Computed values

Formula & Space group & System & Functional & Remark & ²⁹Si Fermi contact term [MHz] & ²⁹Si anisotropic hyperfine parameter b (with A∥ = a + 2b) [MHz] \\
\hline
4H-SiC & P63mc & F on C's site next to vanadium (V, which isn't a vacancy) on Si's site, 4H polytype, charge +2, spin 1, on the hexagonal site of C and the quasi-cubic site of Si, about C1 symmetry, nucleus: Si with 4 C at 1.86 to 1.89 Å, 3.09 Å from the atom with the most spin & r²SCAN on HSE06 geometries & the isotropic part lacks core polarization & -17.4 & -1.11 \\
elemental silicon & - & Na-Au pair (Na$_{i}$–Au$_{Si}$), charge +1, spin 1/2, about Cs symmetry, nucleus: Si with 3 Si at 2.28 to 2.47 Å, 1 Au at 2.49 Å and 1 Na at 2.57 Å, 3.84 Å from the atom with the most spin & PBEsol on HSE06 geometries & the ground state is unsure; rough, as it's sensitive to the k-mesh; the isotropic part lacks core polarization & 6.30 & 0.76 \\